compound, space group, case, method, remark, result
Ga6AlN3As4, R3m, "(0001) biaxial strain, ε = +1%", DFT (PBEsol), -, lattice constant a 3.694 Å; lattice constant c 63.30 Å; density 5.241 g/cm³; mean distance to the nearest neighbour 2.163 Å; shortest distance from N to its first shell of neighbours 1.926 Å; longest distance from N to its first shell of neighbours 2.199 Å
WTiO4, Cmmm, +1% biaxial strain in the (010) plane, r2SCAN meta-GGA, doubtful: it includes the strain energy of another functional's geometry, energy relative to the unstrained cell 10.10 meV/atom
Cs3BiSbBr9, P3m1, -, DFT (PBEsol), -, formation energy -1.49 eV per atom
lithium calcium nitride LiCaN, Pnma, "(001) biaxial strain, ε = +1%", r2SCAN meta-GGA, -, calculated band gap 1.91 eV